TaZr2CN2 in Imm2 by r2SCAN meta-GGA → theoretical density 9.450 g/cm³, nearest-neighbor distance averaged over all atoms 2.241 Å, lattice parameter a 3.221 Å, cell length b 4.547 Å, c-axis lattice parameter 9.681 Å, ⟨d⟩ from the Ta site to its 6 NNs 2.253 Å
ZrCoZn in Cmcm, -1.6% uniaxial strain along [001] by HISS → density of electronic states g(E) within roughly 0.2 eV on either side of the Fermi level 0.373 states/eV per atom, energy difference ΔE with respect to the unstrained lattice 2.359 meV per atom, uniaxial stress (tension positive) -3.094 GPa
Ta₂W₂CN₃ in Pm by MACE-MPA-0 (machine-learned potential) → V/N 10.6 A^3/atom
vacancy-ordered double perovskite Cs₂SnBr₆ in Fm3̄m by SCAN → V/N 36.0 A^3/atom
Hf3TaC4 in Cmmm by MACE-MPA-0 (machine-learned potential) → bulk modulus 313 GPa
Ge₂PtS₂Te in P3m1 by DFT (PBEsol) → ΔEf -0.13 eV atom⁻¹
LiIn2BiS2 in I-4m2 by vdW-DF-cx → V/N 27.5 A^3/atom
zirconium antimonide (ZrSb₂) in I4/mcm by HSEsol (remark: without LO-TO splitting) → top zone-centre optical mode 270 cm^-1
In₂GaP₂As in I4̄m2 by PET-MAD-S 1.6+D3(BJ) (machine-learned potential) → V/N 24.3 A^3/atom
barium gold zinc arsenide (Ba₃Au₂Zn₂As₄) in P3̄m1 by SevenNet-l3i5 (machine-learned potential) → C44 18.84 GPa, Voigt-Reuss-Hill Poisson ratio ν_VRH 0.311, polycrystalline longitudinal elastic wave velocity vl 3.358 km/s, polycrystalline shear wave velocity 1.757 km/s, Debye temperature from elastic wave velocities 195.0 K
potassium yttrium indium chloride (KYIn₂Cl₆) in R3 by r²SCAN+rVV10 (remark: doubtful: it relaxed to a cell whose proportions differ from the given one's by over 8%) → ΔEf -1.93 eV atom⁻¹
Mg₂SiGeAs₄ in I4̄ by PET-OMAD-S (machine-learned potential) → V/N 24.0 A^3/atom